[mTASK] Rb2AuBr [R3m] (remark: doubtful): mean electron mass = 0.84 m_e
[DFT (PBEsol)] Ca3Al3Si2TaO14 [P321]: mean electron mass = 1.55 m_e
[MS-B86bl] AlSiO3 [P-31m, No. 162]: mean electron mass = 1.09 m_e
[r2SCAN meta-GGA] SrCd3In6O12Te [R3m, No. 160]: mean electron mass = 0.23 m_e
[WC] Sr4ZnS5 [I4/mmm, No. 139]: mean electron mass = 0.32 m_e
[DFT (PBEsol)] Zn2CdSe2Te [Cmc21]: mean electron mass = 0.08 m_e
[DFT (PBEsol)] BeZnS2 [P-4m2]: mean electron mass = 0.41 m_e
[HSE06 hybrid DFT] Ag4Ti2SeSTe4 [Cm, No. 8]: mean electron mass = 0.76 m_e
[r²SCAN+D3(BJ)-ATM] Al2Si2O7 [C2/m, No. 12]: mean electron mass = 0.43 m_e
[r2SCAN meta-GGA] MgSbAs [Pna21, No. 33]: mean electron mass = 0.42 m_e
[r2SCAN meta-GGA] ScPdAs [F-43m] (remark: doubtful): mean electron mass = 1.11 m_e
[r²SCAN+D3(BJ)] Al6P2AsSb3 [P3m1, No. 156]: mean electron mass = 0.26 m_e
[HSE06+D3(BJ)] Cu2BrI [P42cm, No. 101] (remark: doubtful): mean electron mass = 0.49 m_e
[DFT (PBEsol)] CdN6 [C2, No. 5]: mean electron mass = 0.86 m_e
[mTASK] Mg2La2CuAgP4 [Cm] (remark: doubtful): mean electron mass = 0.54 m_e
[DFT (PBEsol)] Cs2PbSeSO8 [R3m, No. 160]: mean electron mass = 0.78 m_e
[optB88-vdW] Sc2InAlN4 [R3m, No. 160]: mean electron mass = 0.46 m_e
[r2SCAN meta-GGA] SrCaMgPAs [Cmc21]: mean electron mass = 0.36 m_e
[r²SCAN+D3(BJ)] RhGaBr6 [C2, No. 5] (remark: doubtful): mean electron mass = 1.51 m_e
[DFT (PBEsol)] NaHHfF6 [P1, No. 1]: mean electron mass = 0.61 m_e
[WC] SrPtH2 [R-3m, No. 166]: mean electron mass = 0.29 m_e
[vdW-DF-cx] RbMgZnBO3Br2 [R3, No. 146]: mean electron mass = 0.45 m_e
[rVV10] H2As2ZrO6 [P-3m1, No. 164]: mean electron mass = 0.65 m_e
[DFT-LDA] copper germanium sulphide (Cu2GeS3) [Cmc21, No. 36]: mean electron mass = 0.09 m_e
[HLE17] Ag2HgSnS2Se2 [C2, No. 5]: mean electron mass = 0.11 m_e
[r²SCAN+D3(BJ)] LiAg3I4 [I-42m, No. 121]: mean electron mass = 0.26 m_e
[DFT (PBEsol)] Mg4HgSeTe4 [I-4]: mean electron mass = 0.15 m_e
[DFT-LDA] CsRb3Te2 [P-4m2, No. 115]: mean electron mass = 0.29 m_e
[r2SCAN meta-GGA] Cd3Zn3S2Se4 [P3m1, No. 156]: mean electron mass = 0.13 m_e
[HISS] VCr3SeS5 [P1, No. 1] (remark: not the ground state): mean electron mass = 0.54 m_e
[r²SCAN-L] Al8P4As3Sb [P3m1, No. 156]: mean electron mass = 0.40 m_e
[BEEF-vdW] PbZnSeTe [R3m, No. 160]: mean electron mass = 0.57 m_e